formula & symmetry & theory & tuned share of exact exchange at short range [%] & spread of the Wannier function that it's tuned on [Å²] \\
\hline
chalcopyrite CuGaS2 & I-42d & an optimally tuned hybrid (PBE-based) & 24.9 & 3.65 \\
Ga2SiSe & I-42d & an optimally tuned hybrid (PBE-based) & 23.8 & 2.47 \\
Tl$_{2}$SnSb$_{2}$Se$_{6}$ & P$\bar{3}$ & an optimally tuned hybrid (PBE-based) & 23.5 & 3.80 \\
LiBaP3O9·3H2O & P-1 & an optimally tuned hybrid (PBE-based) & 45.4 & 0.75 \\
Al2SbAs & I-42d & an optimally tuned hybrid (PBE-based) & 29.9 & 3.81 \\
Mg$_{3}$HgS$_{4}$ & P$\bar{4}$3m & an optimally tuned hybrid (PBE-based) & 32.9 & 2.83 \\
Ca$_{2}$Sn$_{3}$O$_{8}$ & C2/m & an optimally tuned hybrid (PBE-based) & 26.5 & 0.97 \\
AgInSiS$_{4}$ & I$\bar{4}$ & an optimally tuned hybrid (PBE-based) & 30.9 & 1.95 \\
Cu$_{2}$Ga$_{2}$TeS$_{3}$ & C2 & an optimally tuned hybrid (PBE-based) & 26.4 & 0.84 \\
Ag$_{2}$CdSiS$_{4}$ & Pc & an optimally tuned hybrid (PBE-based) & 30.3 & 2.17 \\
Mg2SnGeN4 & Pc & an optimally tuned hybrid (PBE-based) & 22.9 & 1.40 \\
Ba2ZnSi2O7 & C2/c & an optimally tuned hybrid (PBE-based) & 32.6 & 1.18 \\